According to HSE06 (relaxed in HSE06), one added water molecule (whole or as two hydroxyls) in amorphous In-Ga-Zn oxide (In:Ga:Zn = 1:3:2) (at a site beside a void where it rests at charge 0 as two hydroxyls, with O bonded to Ga at 1.81 Å, Zn at 1.97 Å, and O bonded to Ga at 1.91 Å, Ga at 2.05 Å, Zn at 2.24 Å) (remark: a learned potential made the glass; not checked against measurements, and a related check on crystals missed; one site in one model) has an energy as two hydroxyls less that as the whole molecule of -0.25 eV.